{"formula": "lone Fe ad-atom on Mo(110)", "xc": "r2SCAN+rVV10", "distance to the nearest Mo atom (at the easiest hop's saddle) [Å]": 2.42, "height above the clean surface's outermost atom (at the easiest hop's saddle) [Å]": 1.93, "Bader charge (at the easiest hop's saddle) [e]": 0.01, "magnitude of its Hirshfeld spin moment (at the easiest hop's saddle) [μB]": 3.13}
{"formula": "a single Ru adatom on W(110) with Mo in a quarter of its top layer", "xc": "r2SCAN+rVV10", "remark": "the added element's arrangement is assumed", "distance to the nearest Mo atom (at the easiest hop's saddle) [Å]": 2.33, "height above the clean surface's outermost atom (at the easiest hop's saddle) [Å]": 1.81, "Bader charge (at the easiest hop's saddle) [e]": -0.54, "magnitude of its Hirshfeld spin moment (at the easiest hop's saddle) [μB]": 0.00}